First-principles data

rev-vdW-DF2 gives the band of the N-H stretch of weakly hydrogen-bonded NH bonded to Hf and Si (one mode per cell) at the reacting site after the step N-Hf(NH2)(NMe2)2* + NH3 → N-Hf(NH2)2(NMe2)* + HNMe2 (earlier: Hf(NMe2)4 binds at N-H and loses NMe2 as HNMe2, then NH3 replaces the grafted group's NMe2 with NH2, releasing HNMe2) on β-Si₃N₄(0001) with 6.0 NH₂/nm² and 6.0 NH/nm² (simulation cell of 1.5 nm²) (remark: the product may have lower forms) a mean length of the stretching bonds of 1.022 Å.
r²SCAN predicts that a Zn atom (bonded to 3 O; 3.61 Å from the defect) at an O vacancy with one H 4.3 Å away (charge +1; as H on metal; the missing O was bonded to 2 In and 1 Ga; the metals nearest to the vacant site are Ga at 1.9 Å, In at 2.4 Å, In at 2.9 Å, Zn at 3.3 Å and Zn at 4.0 Å) in amorphous InGaZnO₄ with a low mass density of 4.75 g cm⁻³ (remark: such values missed their lab check; a learned potential made the glass) has a quadrupole coupling C_Q of ⁶⁷Zn of 48.2 MHz and a field-gradient asymmetry η of 0.10.
transition-state theory on HSE06-D3(BJ)//r²SCAN+rVV10 gives the reaction O-AlMeCl* + H2O2 → O-AlCl(OOH)* + CH4 (co-reactant's ligand exchange; following O-H* + AlMe2Cl → O-AlMeCl* + CH4; the grafted Al is bonded to one O and one OH of the surface) on α-cristobalite SiO₂(101) surface with 4.9 single silanol groups/nm² (simulation cell of area 1.63 nm²) (remark: r2SCAN+rVV10 missed its lab check on barriers) a log10 of the rate of crossing the barrier in s⁻¹ (from the gas at 1 Torr, per free site, 100 °C) of -2.2, a log10 of the rate of crossing the barrier in s⁻¹ (from the gas at 1 Torr, per free site, 200 °C) of -1.6, a log10 of the rate of crossing the barrier in s⁻¹ (from the gas at 1 Torr, per free site, 300 °C) of -1.2, a log10 of the rate of crossing the barrier in s⁻¹ (from the gas at 1 Torr, per free site, 400 °C) of -0.9, a log10 of the rate constant of crossing the barrier in s⁻¹ (from the adsorbed state, 100 °C) of -1.2 and a log10 of the rate constant of crossing the barrier in s⁻¹ (from the adsorbed state, 200 °C) of 1.6.
r²SCAN gives a Zn atom (neighbours O at 1.93, 1.98, 2.00 and 2.06 Å; nearest metal Zn at 2.76 Å) in amorphous ternary oxide containing indium and zinc in a mole ratio of 1 to 5 (pristine structure from quench run 5) (remark: not checked against measurements; a learned potential made the glass) an initial-state Zn 1s binding-energy shift (relative to its element's mean in the defect-free film) of -0.13 eV.
HSE06-D3(BJ) on r²SCAN+rVV10 geometries gives a bilayer of boron phosphide on WSSe (S-W-Se from the bottom) sliding from AbA Ba to AbA Cb stacking (stacking sequence read from the bottom up, capital letters denote anions, lattice-matched by strain) (remark: not checked against measurements) a change in the electrostatic potential step (vacuum above minus below) of 93.5 mV and a switchable 2D polarization (half the magnitude of the change in the vertical dipole per area) of 0.414 pC/m.
ωB97M-V//ωB97X-D3(BJ) gives the reaction of Sn(NH₂)Cl₃ with NH₃ to form Sn(NH₂)₂Cl₂ and HCl in the gas phase a reaction enthalpy at 298 K of 67.2 kJ/mol, a Gibbs energy of reaction at 100 °C and 1 bar of 68.6 kJ/mol, a Gibbs energy of reaction at 200 °C and 1 bar of 68.4 kJ/mol, a Gibbs energy of reaction at 300 °C and 1 bar of 68.0 kJ/mol and a Gibbs energy of reaction at 400 °C and 1 bar of 67.3 kJ/mol.
RPBE//r²SCAN+rVV10 predicts that the reaction O-H* + ZrCl4 → O-ZrCl3* + HCl (first ligand exchange) on hexagonal La₂O₃(0001) hydroxylated to 10.0 OH/nm² (surface supercell of 1.20 nm²) (remark: not checked against measurements; a more strongly bound state lies off this path; other bonds change too) has an adsorption energy before reaction (negative if bound) of -1.79 eV.
LAK on r²SCAN geometries gives an O atom (bonded to 1 In, 1 Ga and 1 Zn at 1.83 to 2.17 Å) in amorphous mixed oxide of indium, gallium and zinc in the atomic proportions 2:1:1 (pristine structure from quench run 8) (remark: such values missed their lab check; a learned potential made the glass) a quadrupole coupling C_Q of ¹⁷O of 2.09 MHz.
CCSD(T)//ωB97X-D3(BJ) predicts that gaseous B(CH2SiMe3)Cl2 (name: dichloro(trimethylsilylmethyl)borane) (remark: not checked against measurements; the ion is at best metastable) has an adiabatic electron affinity of 0.03 eV and an anion vertical detachment energy of 1.12 eV.
LAK on r²SCAN geometries gives an O atom (bonded to 4 In; 3.06 Å from the defect) at an O vacancy (charge 0; the missing O was bonded to 3 In; nearest metals In at 2.1 Å, In at 2.2 Å, In at 2.8 Å, In at 3.6 Å and In at 3.6 Å) in amorphous In-Ga-Zn oxide (In:Ga:Zn = 10:1:1) (remark: such values missed their lab check; a learned potential made the glass; it may ionize in a larger cell; includes a lasting rearrangement of the glass) a quadrupole coupling C_Q of ¹⁷O of 2.90 MHz.
r²SCAN+rVV10 predicts that the band of the antisymmetric Ge-H stretch of GeH3 bonded to Si (4 modes per cell) at the reacting site after the step Ge2H6(g) → GeH3* + GeH3* (at two neighbouring top atoms (bare Si and bare Si)) on Si(111) covered with hydrogen except at the reacting site (simulation cell of 1.2 nm²) (remark: the product may have lower forms) has a harmonic wavenumber of the band's lowest mode of 2138 cm-1 and a harmonic wavenumber of the band's highest mode of 2148 cm-1.
r²SCAN predicts that GaP (F-43m) with Si replacing 3.12% of the Ga atoms (7.7×10²⁰ cm⁻³) (periodically doped with neutral impurities, r2SCAN cell parameters from before doping, excluding SOC) (remark: not checked against measurements; the sampled k-points may miss some valleys) has a Fermi level above the conduction band edge of 0.208 eV.
HISS predicts that N vacancy close to the GaN(11̄00)/SiO₂ interface (1.7 Å into the GaN from interface 1, at a site bonded to 4 Ga, Fermi level at the VBM of GaN, against N2 molecules) (remark: one site in one model; includes a wider rearrangement of the stack; not checked against measurements) has a formation energy (charge +3) of -1.39 eV and a formation energy (charge -1) of 7.48 eV.
optB88-vdW//rev-vdW-DF2 predicts that the reaction CH3OH* → CH3* + OH* on Ru(10-15) precovered with 1.2 dmpd per nm² (1.69 nm² cell, dmpd: 2,4-dimethylpentadienyl) (remark: the same calculation in rev-vdW-DF2 missed its lab check on clean surfaces' barriers) has an activation barrier from the adsorbed reactant of 1.37 eV, a reverse activation barrier from the separately adsorbed products of 2.62 eV and an energy of the transition state relative to the gas-phase reactant of 0.38 eV.
r²SCAN predicts that VAl3 (I4/mmm) (D022 structure, in tension along [001], other stresses relaxed) (remark: run without spin, though a magnetic state lies lower at the highest stress) has a true tensile stress (at 15% tensile strain) of 27.9 GPa.
r²SCAN on r²SCAN+rVV10 geometries gives a free-standing (110) film of 6 cation layers cut from rutile (P42/mnm) SnO2 (2×1 cell, bare, doped with 1 Ge for Sn per 43 Å² cell, dopants in the second cation layer) (remark: the same calculation in r2SCAN+rVV10 missed its lab check) a segregation energy from the film's middle (negative if favorable) of -0.052 eV per Ge.
DD-RSH-CAM predicts that Rh_Hf in ordered Hf₀.₅Zr₀.₅O₂ (P1̄) (ordered alloy) (remark: less sure for a partly filled d or f shell) has a transition level above valence band (+1/0) of 1.62 eV, a transition level below conduction band (+1/0) of 4.91 eV, a transition level above valence band (0/-1) of 2.26 eV, a transition level below conduction band (0/-1) of 4.27 eV, a transition level above valence band (-1/-2) of 4.48 eV and a transition level below conduction band (-1/-2) of 2.04 eV.
LAK ΔSCF on r²SCAN geometries gives an O atom (neighbours Ga at 1.91 Å (which has 4 O), In at 2.25 Å (5 O), In at 2.26 Å (5 O), In at 2.53 Å (6 O); 3.18 Å from the defect) at an O vacancy (charge +2; the missing O was bonded to 2 In and 2 Ga; nearest metals Ga at 2.3 Å, In at 2.3 Å, Ga at 2.4 Å, In at 2.6 Å and Ga at 3.4 Å) in amorphous ternary oxide containing indium and gallium in a mole ratio of 3 to 1 (remark: not checked against measurements; a learned potential made the glass; includes a lasting rearrangement of the glass; without the cell's charged background, about 0.2 eV higher per unit of positive charge) a core-level O 1s binding-energy shift (relative to its element's mean in the defect-free film) of 0.83 eV.
r²SCAN+rVV10//rev-vdW-DF2 gives the reaction (CH3)2NNH2* → N(CH3)2* + NH2* on Rh(111) precovered with 1.9 (EtCp) per nm² (1.57 nm² cell) (remark: the same calculation in rev-vdW-DF2 missed its lab check on clean surfaces' barriers; the slab's lower magnetic state isn't used; the clean surface's cell may differ in width) an energy of the transition state less that on the clean surface, both relative to the gas of 0.54 eV.
LDA on r²SCAN+rVV10 geometries predicts that N in place of O at the 180° domain wall on (010) in polar orthorhombic (Pca21) ZrO2 (with the tetragonal pattern kept and the polar layers in register, charge -1, defect at (0.25, 0.25, 0.25) of the non-polar parent's cell, 4-fold O site, one defect per 54 Å² of wall, wall moving with oxygen staying in its cation tetrahedron) (remark: not checked against measurements; uncorrected for its images' field, which can attract the wall; may be far too low, as this method favours a form midway through the step) has a barrier for the wall to step through the defect (easier direction) of 0.344 eV and a barrier for the wall to step through the defect (harder direction) of 0.345 eV.
HSE gives molecular O₂ trapped interstitially in an amorphous In/Ga/Zn oxide, In:Ga:Zn = 4:2:3 (at a site beside a void where it rests at charge 0 as a triplet O2 molecule, with O bonded to Zn at 2.32 Å, Zn at 2.37 Å, and O bonded to Zn at 2.23 Å, Fermi level at the conduction band minimum, against O2 gas) (remark: a learned potential made the glass; not checked against measurements, and a related check on crystals missed; without dispersion; one site in one model; includes a lasting rearrangement of the glass) a formation energy (charge -1) of 0.73 eV.
HSE predicts that a Si dangling bond (backed by two Si and one O) with added H near the interface of SiO2 on Si(001) under 1.5% biaxial tension (0.8 Å into the Si from interface 2) (remark: one site in one model) has a net spin moment (charge state 0) of 0.00 μB.
LAK on r²SCAN geometries predicts that an O atom (bonded to 2 Ga and 1 Zn; 3.79 Å from the defect) at an O vacancy with one H 2.4 Å away (charge -1; as H on metal; the missing O was bonded to 3 Ga; the metals nearest to the vacant site are Ga at 1.5 Å, Ga at 1.7 Å, Ga at 2.1 Å, Ga at 3.1 Å and Zn at 3.4 Å) in amorphous ternary oxide containing gallium and zinc in a mole ratio of 5 to 1 (remark: such values missed their lab check; a learned potential made the glass; metals trap two of the electrons) has a quadrupole coupling C_Q of ¹⁷O of 5.51 MHz.
r²SCAN gives a Zn atom (bonded to 4 O; 3.98 Å from the defect) at an O vacancy (charge 0; the missing O was bonded to 4 Zn; nearest metals Zn at 1.5 Å, Zn at 1.5 Å, Zn at 1.9 Å, Zn at 2.4 Å and Zn at 3.4 Å) in amorphous Ga-Zn oxide (Ga:Zn = 1:5) (remark: not checked against measurements; a learned potential made the glass; with the core hole its sign may differ) an initial-state Zn 1s binding-energy shift (relative to its element's mean in the defect-free film) of 0.23 eV and an initial-state Zn 1s binding-energy shift (relative to the same atom without the defect) of -0.06 eV.